{"compound": "unfunctionalized RuO2(110)", "system": "ordered monolayer of the carboxylic acid C19H38O2 (R-COOH → RCOO* + H*, R = octadecyl, H* on a surface anion), 1-molecule cell, 2.55 molecules/nm²", "method": "r2SCAN+rVV10 on rev-vdW-DF2 geometries", "remark": "this kind of calculation missed its lab check; r2SCAN+rVV10's magnetism here may be an artefact; such changes were mostly too negative; without spin, though the layer may be magnetic", "ΔWF upon coating [eV]": -0.92}
{"compound": "the gas-phase protolysis Si(OCH3)4 + HBr → SiBr(OCH3)3 + CH3OH", "method": "ωB97M-V//ωB97X-D3(BJ)", "transmission coefficient κ (Eckart tunneling, highest TS, 100 °C)": 1, "transmission coefficient κ (Eckart tunneling, highest TS, 200 °C)": 1, "transmission coefficient κ (Eckart tunneling, highest TS, 300 °C)": 1, "transmission coefficient κ (Eckart tunneling, highest TS, 400 °C)": 1}
{"compound": "antimony(III) telluride (Sb2Te3)", "system": "struck Te lattice atom, quintuple-layer tetradymite, 6 bonded Sb, 140 atoms at 0 K with the r2SCAN+rVV10 lattice, PKA direction roughly 3° from [11-20], 45° from pointing at a bonded neighbour, its line passing 0.2 Å from the Te atom 4.3 Å ahead, a single 22.6 eV recoil event", "method": "RPBE on r2SCAN geometries", "remark": "not checked against measurements; may depend on the cell's size, as an interstitial ended nearer an image of its vacancy", "stored energy of the relaxed damage [eV]": 3.85}
{"compound": "clean (001) face of TiSi2 in the C54 structure", "system": "Br atom (bonded to Ti of the surface; one of 2 alike) of reacted Br2 (split into 2 × Br (on Ti)), adsorbed at a surface density of 0.64 × 10¹⁴ per cm²", "method": "r2SCAN ΔSCF on r2SCAN+rVV10 geometries", "remark": "not checked against measurements; the thin slab distorts; the surface is metastable, as it has a lower form; other products may be lower", "Br 3d5/2 XPS BE shift (ref. Br bonded to Br in Br2 gas, adsorbate-free surface WF added) [eV]": -5.27, "bromine 3d5/2 binding energy shift excluding final-state relaxation (measured from Br bonded to one neighbouring Br in Br2 vapour, aligned to the vacuum level by adding the adsorbate-free work function) [eV]": -2.36, "Br 3d5/2 binding-energy shift due to final-state effects (relative to Br bonded to Br in Br2 gas, with the adsorbate-free surface's work function added) [eV]": -2.91}
{"compound": "monoclinic hafnia", "space_group": "P2_1/c, monoclinic", "system": "vacancy-W pair (V_O–W_Hf), charge +2, spin 1, on the O site with 3 Hf at a mean 2.08 Å, about C1 symmetry, nucleus: O with 1 W at 2.17 Å and 3 Hf at 2.17 to 2.23 Å, 2.17 Å from the atom with the most spin", "method": "DD-PBE0 on HSE06 geometries", "¹⁷O hyperfine coupling (A_xx + A_yy + A_zz)/3 [MHz]": -4.22, "¹⁷O dipolar hyperfine coupling T (A∥ = a_iso + 2T) [MHz]": -2.02, "electric quadrupole interaction constant eQV_zz/h of O-17 [MHz]": -1.23, "atomic spin population (Voronoi partitioning) [electrons]": 0.049}
{"compound": "decomposition of chemisorbed or physisorbed AlHF2 to surface-bound AlF2 and H on Al/Ru-terminated RuAl(110)", "method": "rev-vdW-DF2", "Al-H bond length in the transition state (breaking bond) [Å]": 2.52, "magnitude of the imaginary frequency at the transition state in the rigid-slab approximation [1/cm]": 401, "q_ads(TS), net Bader charge [e]": 0.05, "ΔZPE‡ (forward) [eV]": -0.05}
{"compound": "zircon-type hafnium silicate", "system": "Se substitutional on O", "method": "DD-RSH-CAM", "nearest-neighbor Se-Si distance (charge state +1) [Å]": 2.16, "off-center displacement of Se (charge state +1) [Å]": 0.37, "nearest-neighbor Se-Si distance (charge state 0) [Å]": 2.08, "off-center displacement of Se (charge state 0) [Å]": 0.39, "nearest-neighbor Se-Si distance (charge state -2) [Å]": 2.41, "off-center displacement of Se (charge state -2) [Å]": 0.30}
{"compound": "adsorbate-free m-WO3(001)", "system": "etch step CCl4(g) → CCl3 (near the surface, with no covalent bond to it) + Cl (on 1 W), where the CCl3 is held as a cation (CCl4 breaking its C-Cl bond), 1.08 nm² slab cell", "method": "rev-vdW-DF2//r2SCAN+rVV10", "remark": "not checked against measurements; the saddle may be that of another motion", "activation energy E_a, referenced to the adsorbed state [eV]": 1.14, "E_TS − E_separated reactants [eV]": 0.73, "reverse barrier [eV]": 0.34, "highest overall barrier between any state and a later state on the energy profile [eV]": 1.14}
{"compound": "Mn adatom on bare TiC(100)", "method": "r2SCAN+rVV10", "remark": "functionals disagree on its spin", "adatom–C bond length (shortest) at the lowest-barrier diffusion transition state [Å]": 2.19, "elevation above the unadsorbed surface's outermost atom at the activated state of the easiest hop [Å]": 1.92, "Bader charge at the saddle point of the lowest-barrier hop [e]": 0.61, "absolute Hirshfeld spin moment of the adatom at the saddle point of the easiest hop [Bohr magnetons]": 4.98}
{"compound": "the reaction N2O* → N2* + O* on Ir(111) precovered with 1.9 hfac per nm²", "system": "1.61 nm² cell, hfac: hexafluoroacetylacetonate", "method": "harmonic transition-state theory on rev-vdW-DF2", "remark": "this method missed its lab check on clean surfaces' barriers", "log10 of the forward rate coefficient in s⁻¹ at 200 °C": 12.9, "log10 of the forward rate coefficient in s⁻¹ at 300 °C": 13.0, "log10 of the forward rate coefficient in s⁻¹ at 400 °C": 13.1, "log10 of the reverse rate coefficient in s⁻¹ per surface site at 300 °C, for unit coverages of the reacting species": -6.0, "log10 of the unblocked reaction probability per gas-surface encounter at 300 °C (no blocking by the layer)": -0.2}
{"compound": "boron nitride (BN)", "space_group": "F-43m, cubic", "system": "B antisite on the N site, charge +1, spin 1/2, about Cs symmetry, nucleus: N with 4 B at 1.54 to 1.59 Å, 2.39 Å from the atom with the most spin", "method": "HSE06", "remark": "the ground state is unsure", "N_p↑ − N_p↓ in the atom's PAW sphere [electrons]": 0.034}
{"compound": "insertion reaction WOF4 + SiF2 → WO(SiF3)F3 in the gas phase", "method": "PW6B95-D3(BJ)//ωB97X-D3(BJ)", "remark": "the same calculation in ωB97M-V missed its lab check on transition metals' reaction enthalpies", "298 K reaction enthalpy [kJ/mol]": -140.4}
{"compound": "β-gallium(III) oxide", "system": "Li-Al pair (Li_Ga–Al_Ga), charge +1, spin 3/2, on the Ga site with 4 O at a mean 1.84 Å and the Ga site with 6 O at a mean 2.00 Å, about C1 symmetry, nucleus: Ga with 4 O at 1.82 to 1.89 Å, 3.64 Å from the atom with the most spin", "method": "HSE06", "remark": "the ground state is unsure; the isotropic part lacks core polarization", "isotropic hf interaction constant a of ⁶⁹Ga [MHz]": -26.2, "b(⁶⁹Ga) (axial hf term, A∥ = a + 2b) [MHz]": 0.41}
{"compound": "pristine surface of amorphous Al2O3", "system": "surface O atom (bonded to 4 Al; 2.6 Å below the adsorbate-free surface's top heavy atom; one of 2 alike) beside reacted GaMe3 (split into C2H6Ga (on O) and CH3 (on Al)), adsorbed at a surface density of 0.90 × 10¹⁴ per cm²", "method": "HSE06 ΔSCF on r2SCAN+rVV10 geometries", "remark": "its lab check passed, but had no case like this; one small patch, and a learned potential made the glass; other products may be lower", "O 1s binding energy (referenced to the vacuum level of the adsorbate-free surface, calibrated to one measured line) [eV]": 537.08, "binding energy offset of the oxygen 1s photoemission peak from the substrate's own peak [eV]": 0.25}
{"compound": "amorphous In-Ga-Zn oxide (In:Ga:Zn = 5:1:6)", "system": "O atom (bonded to 2 In and 1 Zn; 1.52 Å from the defect) at interstitial H (charge +1; as a hydroxyl; nearest metals Zn at 2.2 Å, In at 2.5 Å, Zn at 2.5 Å, In at 2.5 Å and In at 2.6 Å)", "method": "r²SCAN", "remark": "not checked against measurements; a learned potential made the glass; without the cell's charged background, about 0.2 eV higher per unit of positive charge; with the core hole its sign may differ", "initial-state O 1s core-level shift (CLS) from the mean O binding energy in the defect-free film [eV]": -0.05, "O 1s binding energy shift in the initial-state approximation, relative to the same atom without the defect [eV]": 0.35}
{"compound": "SiMe3Cl adsorbed on InP(100)-(2×2), ending in P dimers with one H each", "system": "non-dissociative adsorption, θ = 0.72 nm⁻²", "method": "RPBE-D3//r2SCAN+rVV10", "remark": "not checked against measurements", "E_ads (negative for stable adsorption) [eV]": -0.52}
{"compound": "amorphous In-Ga oxide (In:Ga = 1:1)", "system": "O atom (bonded to 2 In and 2 Ga; 3.89 Å from the defect) at an O vacancy holding two H (charge +2; as one H on metal and a hydroxyl; the missing O was bonded to 2 In and 2 Ga; nearest metals Ga at 2.0 Å, In at 2.3 Å, Ga at 2.3 Å, In at 3.0 Å and In at 3.3 Å)", "method": "r²SCAN", "remark": "such values missed their lab check; a learned potential made the glass", "C_Q (e²qQ/h) of ¹⁷O [MHz]": -3.57, "electric field gradient asymmetry parameter": 0.31}
{"compound": "zinc blende Si0.5Ge0.5", "system": "Fe substitutional on Si, alloy with ordered site occupancies, energetically preferred defect structure taken separately for each charge", "method": "r²SCAN", "remark": "the spin is unsure; not checked against measurements", "lowest principal elastic dipole moment at charge 0 (positive sign: defect expands the lattice) [eV]": -3.1, "P_2 (q = 0), elastic dipole tensor eigenvalue with P_1 ≤ P_2 ≤ P_3 (positive for expansion) [eV]": 3.0, "P_1 in the 0 charge state (elastic dipole principal values ordered P_1 ≥ P_2 ≥ P_3, positive for dilatation of the crystal) [eV]": 3.0}
{"compound": "the reaction C2H5* → CH3CH* + H* on Rh(100)", "method": "optB88-vdW//rev-vdW-DF2", "remark": "the same calculation in rev-vdW-DF2 missed its lab check", "activation barrier relative to the adsorbed reactant [eV]": 0.30}
{"compound": "gas-phase oxidative addition of CH3CH2I to (acetylacetonato)(1,5-cyclooctadiene)rhodium, giving Rh(C2H5)(acac)(cod)I", "system": "acac: acetylacetonate, cod: 1,5-cyclooctadiene", "method": "transition-state theory with Eckart tunneling on PBE0-D3(BJ)//ωB97X-D3(BJ)", "remark": "the same calculation in ωB97M-V missed its lab check on rates; may be far slower at low pressure; backside and radical paths weren't searched", "log10 k_HPL at 100 °C (k in cm³/molecule/s)": -34.1, "log10 k_HPL at 200 °C (k in cm³/molecule/s)": -30.2, "log10 k_HPL at 300 °C (k in cm³/molecule/s)": -27.6, "log10 k_HPL at 400 °C (k in cm³/molecule/s)": -25.8}
{"compound": "the gas-phase silylation ZrF4 + SiH2Cl2 → Zr(SiHCl2)F3 + HF", "method": "transition-state theory with Eckart tunneling on CCSD(T)//ωB97X-D3(BJ)", "remark": "not checked against measurements; its basis overbinds saddles with such heavy atoms, so the barrier is probably too low", "log10 k_HPL at 100 °C (k in cm³/molecule/s)": -42.7, "log10 k_HPL at 200 °C (k in cm³/molecule/s)": -36.6, "log10 k_HPL at 300 °C (k in cm³/molecule/s)": -32.6, "log10 k_HPL at 400 °C (k in cm³/molecule/s)": -29.8}
{"compound": "amorphous In-Ga-Zn-O (In:Ga:Zn = 3:2:1)", "system": "O atom (bonded to 2 In and 2 Ga; 3.59 Å from the defect) at interstitial H (charge +1; as a hydroxyl; nearest metals Ga at 2.5 Å, In at 2.7 Å, Zn at 2.8 Å, Ga at 3.1 Å and In at 3.1 Å)", "method": "LAK on r2SCAN geometries", "remark": "such values missed their lab check; a learned potential made the glass; includes a lasting rearrangement of the glass", "C_Q (e²qQ/h) of ¹⁷O [MHz]": 3.30}
{"compound": "bare rutile-phase TiO2 (110) substrate", "system": "C atom (in C6H14N; bonded to 3 H and C; one of 4 alike) of the adsorbed product of the step SiH3(NiPr2) → SiH3* + NiPr2*, adsorbed at a surface density of 0.87 × 10¹⁴ per cm²", "method": "PBEsol ΔSCF on r2SCAN+rVV10 geometries", "remark": "not checked against measurements; the product may have lower forms", "C 1s binding energy shift relative to C bonded to 3 H and C in gas-phase SiH3(NiPr2) [eV]": -0.41}
{"compound": "C", "space_group": "Fd-3m", "system": "Fe on C's site, charge +1, spin 1/2, about D2d symmetry, nucleus: Fe with 4 C at 1.75 Å, part of the defect and with the most spin", "method": "DD-PBE0 on HSE06 geometries", "remark": "transition-metal guests' couplings missed their lab check; the orbital term is left out, and may be large", "A_iso(⁵⁷Fe) [MHz]": -1.86, "axial component T of the ⁵⁷Fe hyperfine tensor (A∥ = a_iso + 2T) [MHz]": 21.1}